compound	space group	case	theory	remark	result
Ni3CrO4(SO4)2	P-1	-	r²SCAN+rVV10	-	formation energy -1.53 eV per atom
hexagonal germanium(II) sulfide (GeS)	P6$_3$mc	(10$\bar{1}$1) surface plane	r²SCAN+rVV10	perhaps lowered by a distortion	surface energy 0.30 J/m²